Simulation summary

compound & space group & method & remark & formation energy per atom [eV atom⁻¹] \\
\hline
TiVNi2Si3Ge & C2/m & GGA-PBEsol & - & -0.43 \\
ZnSn3O4 & Amm2 & BEEF-vdW & doubtful: it includes the strain energy of another functional's geometry & -1.25 \\
Ir4Ta2ScYP4 & Pm & GGA-PBEsol & - & -0.76 \\
Ga2ZnSr2 & C2/m & HSE & doubtful: it includes the strain energy of another functional's geometry & -0.36 \\
Sc3AsTe & P2_1/m & OFR2 & doubtful: it includes the strain energy of another functional's geometry & -1.11 \\
Ti2Zr5N7 & R-3m & GGA-PBEsol & - & -1.89 \\
Lu3Sc3Se4S4 & P-1 & GGA-PBEsol & - & -1.91 \\
ordered WSe1.5Te0.5 & P2/m & HSE06+D3(BJ) & doubtful: it includes the strain energy of another functional's geometry & -0.47 \\